Computed values

[HSE06] La2RuAgC (P4/mmm), neutral interstitial La (La_i), 30-atom cell, from the pure elements (remark: doubtful: it includes the strain energy of another functional's geometry): E_f = 4.60 eV
[r²SCAN] (110)-oriented ZrTa4C5 surface (I4/mmm), 9.0 Å film: WF = 3.34 eV [expt.: Ta0.8Zr0.2C (alloy): work function 4.01 eV (polycrystal, 1800 K, effective work function for A = 120 A/cm2/K2, vacuum hot-pressed, thermionic emission)]
[rev-vdW-DF2] Ca5Zn4Ge, film with its surfaces parallel to the (110) planes, about 10 Å thick (on the ordered crystal's own axes), with Mg for the outermost Ca: WF = 3.91 eV
[GGA-PBEsol] YRhPtSi2 (I-4m2), neutral O interstitial, 25-atom cell, from the pure elements: E_f = -1.97 eV
[HSE06] Fr2NaTlCl6 (Fm-3m), neutral antisite Tl on the Fr sublattice (TlFr), 40-atom cell: calculated energy separation between the highest filled and lowest empty states = 3.105 eV
[HSE06] rhombohedral perovskite lanthanum gallium oxide, P replacing O (PO), 4.17% P: calculated maximum gap around the Fermi energy = 2.046 eV, net spin magnetization integrated over the cell = 1 Bohr magnetons, largest local magnetic moment (spin contribution) = 0.375 Bohr magnetons [expt.: undoped LaGaO3 (orthorhombic perovskite, Pnma): band gap 4.4 eV]
[SCAN0] CdZnSeTe (I212121): calculated maximum gap around the Fermi energy = 2.519 eV, calculated energy separation between the highest filled and lowest empty states = 2.519 eV
[SOGGA] VTaO4 (I-4m2), neutral Ta vacancy (Vac_Ta), 30-atom cell, from the pure elements (remark: doubtful: it includes the strain energy of another functional's geometry): E_f = 3.68 eV
[LDA] BaPb2Sc4O9 (R-3m): directionally averaged hole effective mass (harmonic mean) = 1.587 m_0
[HSE06+D3(BJ)] ThNAt (P4/nmm), sheet, 3 layers: E_vac − E_VBM = 6.10 eV
[ωB97X] CdHg3ZnTe5 (Cm): calculated maximum gap around the Fermi energy = 4.372 eV, calculated energy separation between the highest filled and lowest empty states = 4.372 eV
[GGA-PBEsol] MoRu6, film with its surfaces parallel to the (001) planes, about 12 Å thick ({210} on the underlying cubic axes): WF = 4.39 eV
[GAM] Ca2PtPd3Ga4 (C222), Zn replacing Ga (ZnGa) (site 2 of 3), 1 in 12: near-Fermi-level density of states (DOS, window half-width ≈ 0.4 eV) = 0.465 states/eV per atom
[HSE06] (010)-oriented InGa3AlSb5 surface (Cm), 6.6 Å film: CBM depth below vacuum = 4.43 eV
[HISS] SrI2 (Pbca), (010) surface, 22.7 Å film: calculated direct band gap = 4.974 eV
[DD-RSH-CAM] K2AgCoH6 (P-3m1), neutral H vacancy (VH), 30-atom cell: calculated maximum gap around the Fermi energy = 3.802 eV, calculated energy separation between the highest filled and lowest empty states = 3.802 eV, net spin magnetization integrated over the cell = 1 Bohr magnetons, largest local magnetic moment (spin contribution) = 0.882 Bohr magnetons